DFT results

When LiCd<sub>3</sub> (space group I4/mmm) (wavelength: 300, thickness: 10) is calculated with DFT-PBEsol, the chroma C* is 3, the integrated solar absorptance A<sub>sol</sub> of an optically flat surface is 21 %, the light transmittance τ<sub>v</sub> of a layer of thickness 10 nm under daylight illumination is 13 %, the hyperbolic window width ΔE is 0.00 eV and the difference in reflectivity between polarization directions at a wavelength of 300 nm is 2 points.